r²SCAN predicts that IrCu (P-6m2) (+0.75% biaxial strain in the (0001) plane) has a V/N of 13 Å³/atom.

PET-OMAD-S (machine-learned potential) gives rhombohedral TaHf4C5 (R-3m, #166) ((10-10) biaxial strain, ε = +2%) a V/N of 12 Å³/atom.